Compound, Case, Theory, Remark, (0/-1) charge transition level above the VBM of orthorhombic Hf0.5Zr0.5O2 [eV]
O vacancy with added H near the interface of orthorhombic Hf0.5Zr0.5O2(100) on amorphous SiO2, "in orthorhombic Hf0.5Zr0.5O2, 0.3 Å from interface 1", HISS, one site in one model; a metastable level in HSE06; includes a wider rearrangement of the stack; the same calculation in HSE06 missed its lab check, 4.41